Simulation summary

amorphous form of InGaZnO₄, O atom (neighbours Ga at 1.88 Å (which has 4 O), Zn at 1.97 Å (4 O), In at 2.06 Å (4 O); 2.78 Å from the defect) at an O vacancy (charge +2; the missing O was bonded to 3 In and 1 Ga; nearest metals Ga at 2.1 Å, In at 2.3 Å, In at 2.4 Å, In at 2.5 Å and Zn at 3.1 Å) by r2SCAN with half a core hole (remark: such values missed their lab check; a learned potential made the glass; includes a lasting rearrangement of the glass) => defect-induced shift of the same atom's O K-edge onset -0.47 eV, O K-edge absorption centroid shift relative to the same atom without the defect 0.00 eV
fully H-covered Si(111) surface (one terminal H per first-layer Si), band of the C-H stretch of CH2 bonded to C and N (the higher in wavenumber of 2 such; 3 modes per cell) at the reacting site after the step Si-H* + Hf(NEtMe)4 → Si-Hf(NEtMe)3* + HNEtMe, 1.2 nm² cell by PBEsol (remark: the product may have lower forms) => harmonic freq. (intensity-weighted avg.) 2972 cm⁻¹
gas-phase ion-pair dissociation e⁻ + CH₃Br → CH₃⁺ + Br⁻ + e⁻ by ωB97M-V//ωB97X-D3(BJ) (remark: not checked against measurements) => thermodynamic threshold energy at 0 K 9.41 eV
amorphous HfO2 with 6.7 OH per nm², surface Hf atom (bonded to 6 O, and to O of the adsorbate; 2.3 Å below the adsorbate-free surface's top heavy atom; one of 2 alike) beside intact adsorbed acetone, coverage 0.84 per nm² by r2SCAN ΔSCF on r2SCAN+rVV10 geometries (remark: its lab check passed, but had no case like this; one small patch, and a learned potential made the glass; its calibration, in a metal, may not carry over; a bond of the surface opens; less sure for a transition metal in a compound) => hafnium 4f7/2 ionisation energy referred to the adsorbate-free surface's vacuum level after calibration against a single measured line 20.92 eV
cubic BN, lanthanum incorporated on the boron sublattice, neutral, 1e20 defects/cm³ by PBEsol (partly with r2SCAN force constants) + T-matrix and Boltzmann transport (remark: the same calculation in r2SCAN missed its lab check; from a small supercell, whose images affect the defect strongly) => avg. phonon-defect scattering rate (ΔIFC only, f = 3 THz) 0.79 ns⁻¹, avg. phonon-defect scattering rate (ΔIFC only, f = 4 THz) 2.7 ns⁻¹, avg. phonon-defect scattering rate (ΔIFC only, f = 6 THz) 19 ns⁻¹, avg. phonon-defect scattering rate (ΔIFC only, f = 8 THz) 97 ns⁻¹, avg. phonon-defect scattering rate (ΔIFC only, f = 12 THz) 260 ns⁻¹, avg. phonon-defect scattering rate (ΔIFC only, f = 16 THz) 150 ns⁻¹
gaseous Ge(NMe2)2(OiPr)2 by PBE0-D3(BJ) => molecular dipole moment 0.26 D, E(HOMO) -6.22 eV, calculated ε_LUMO − ε_HOMO 5.99 eV, ZPE correction to the electronic energy 950.3 kJ/mol, S° at T = 298 K 630 J/(mol K), wavenumber of the strongest IR-active mode in the harmonic approximation 1008 cm⁻¹
N in place of one Si atom 4.1 Å below the Si-terminated NbSi2(10-12) surface, N relaxes off the site by r2SCAN+rVV10 on rescaled rev-vdW-DF2 geometries (remark: the same calculation in rev-vdW-DF2 missed its lab check on pure metals) => substitution energy of N for Si (N referenced to gas-phase NH₃ minus 3/2 H₂, Si to solid Si) 3.24 eV
amorphous Al2O3 with 7.2 OH per nm², reaction O-H* + MoCp2H2 → O-MoH2(C5H5)* + CpH (MoCp2H2 = bis(cyclopentadienyl)dihydridomolybdenum) at a full inhibitor layer of aniline (bound by aniline + OH* → C6H6N* + H2O; 4.5 per nm²), 1.11 nm² cell by optB88-vdW//r2SCAN+rVV10 (remark: not checked against measurements; from a constrained structure, not a true saddle; one patch of a glass that a learned potential made; the slab has a lower form) => energy of the transition state with respect to the separated reactants 7.26 eV, energy barrier with respect to the adsorbed state 7.91 eV, transition-state energy difference between the inhibited and uninhibited surfaces (inhibited − uninhibited, each at its best site) 6.94 eV